Compound  Space group  Method  Result
Pd-Cu-Au compound Pd6Cu5Au  Cmmm, #65  r²SCAN  field gradient Vzz (Au) -0.72 ×10²¹ V/m²; field gradient's asymmetry (Au) 0.15; quadrupole coupling size (Au) 9.51 MHz; highest NQR line (Au) 4.77 MHz
V-W-Rh-Ir compound VWRhIr  I-4m2, #119  r²SCAN  field gradient Vzz (W) 1.00 ×10²¹ V/m²
Ag-Au-Zn compound Ag4AuZn10  C2/m, #12  r²SCAN  field gradient Vzz (Au) 17.9 ×10²¹ V/m²; field gradient's asymmetry (Au) 0.22; quadrupole coupling size (Au) 237 MHz; highest NQR line (Au) 119 MHz
Zr-Ir-Al compound Zr4IrAl  I422, #97  r²SCAN  field gradient Vzz (Ir) -9.73 ×10²¹ V/m²; field gradient's asymmetry (Ir) 0.00
Fr3AuI6  Immm  r²SCAN+rVV10  field gradient Vzz (Au) 14.4 ×10²¹ V/m²; field gradient's asymmetry (Au) 0.01; quadrupole coupling size (Au) 191 MHz; highest NQR line (Au) 95.6 MHz
Zr4IrAu  F-43m  r²SCAN  field gradient Vzz (Ir) 39.2 ×10²¹ V/m²; field gradient's asymmetry (Ir) 0.00; quadrupole coupling size (Ir) 773 MHz; highest NQR line (Ir) 387 MHz; field gradient Vzz (Au) 14.2 ×10²¹ V/m²; field gradient's asymmetry (Au) 0.00
Y-Ir-Ga compound YIrGa3  Pm-3m, #221  r²SCAN  field gradient Vzz (Ir) 11.7 ×10²¹ V/m²; field gradient's asymmetry (Ir) 0.00; quadrupole coupling size (Ir) 231 MHz; highest NQR line (Ir) 115 MHz
Ba-Sr-Ag compound BaSrAg  I4mm, #107  r²SCAN  field gradient Vzz (Ba) -4.03 ×10²¹ V/m²; field gradient's asymmetry (Ba) 0.00; quadrupole coupling size (Ba) 23.0 MHz; highest NQR line (Ba) 11.5 MHz; field gradient Vzz (Sr) 1.09 ×10²¹ V/m²; field gradient's asymmetry (Sr) 0.00
Hf-Au-In compound HfAuIn  I4/mmm, #139  r²SCAN  field gradient Vzz (Hf) 17.2 ×10²¹ V/m²; quadrupole coupling size (Hf) 1399 MHz; highest NQR line (Hf) 300 MHz; field gradient Vzz (Au) -15.4 ×10²¹ V/m²; field gradient's asymmetry (Au) 0.00
Ta-Tc-Os compound Ta5Tc4Os  P4/mmm, #123  r²SCAN  field gradient Vzz (Os) -15.6 ×10²¹ V/m²; field gradient's asymmetry (Os) 0.00; quadrupole coupling size (Os) 324 MHz; highest NQR line (Os) 162 MHz
La3Rh2Pt2Ge4 (lanthanum rhodium platinum germanide)  Immm, #71  r²SCAN  field gradient Vzz (Rh) 0.38 ×10²¹ V/m²; field gradient's asymmetry (Rh) 0.44; field gradient Vzz (Pt) 42.6 ×10²¹ V/m²; field gradient's asymmetry (Pt) 0.34
Mg-Pt-Zn compound MgPt4Zn8  I4/mmm, #139  r²SCAN  field gradient Vzz (Pt) -18.7 ×10²¹ V/m²; field gradient's asymmetry (Pt) 0.16
RbAuTe4 (rubidium gold telluride)  C2/c, #15  r²SCAN+rVV10  field gradient Vzz (Au) 28.2 ×10²¹ V/m²; field gradient's asymmetry (Au) 0.18
PtB (platinum boride)  P-1, #2  r²SCAN  field gradient Vzz (Pt) 46.4 ×10²¹ V/m²; field gradient's asymmetry (Pt) 0.27
SnHgCu2Se3S  Cm, #8  r²SCAN  field gradient Vzz (Hg) 1.87 ×10²¹ V/m²; field gradient's asymmetry (Hg) 0.08
Ca-Ag-Au compound Ca2AgAu  Pmc21, #26  r²SCAN  field gradient Vzz (Au) 13.1 ×10²¹ V/m²; field gradient's asymmetry (Au) 0.57; quadrupole coupling size (Au) 174 MHz; highest NQR line (Au) 91.6 MHz